First-principles data

Calculations on a ferroelectric o-phase (Pca21) Hf0.5Zr0.5O2 (001) layer between two grounded W (110) contacts (8 cation planes thick, ordered alloy, bcc W strained to fit the film, abrupt single-domain model, polarization counted from cubic fluorite, with Zr in place of all the outermost cations at its top interface, polarized away from the top interface) with LDA on r2SCAN+rVV10 geometries (remark: not checked against measurements) yield an n-type Schottky barrier shift at the top interface with respect to the stoichiometric case of 0.05 eV.